First-principles data

According to rev-vdW-DF2, In2SeS (P-6m2) has a formation energy of -0.53 eV per atom.

According to r2SCAN+rVV10, cubic PbMn (P2$_{1}$3, cubic) (remark: not the ground state; doubtful: it includes the strain energy of another functional's geometry) has a formation energy of 0.23 eV per atom.

At the r2SCAN meta-GGA level, monoclinic Ir$_{2}$WNbO$_{8}$ (Pm, monoclinic) (remark: doubtful: it includes the strain energy of another functional's geometry) shows a formation energy of -1.64 eV per atom.

According to rev-vdW-DF2, rhombohedral SnSi$_{3}$C$_{6}$ (R3m, rhombohedral) has a formation energy of 0.88 eV per atom.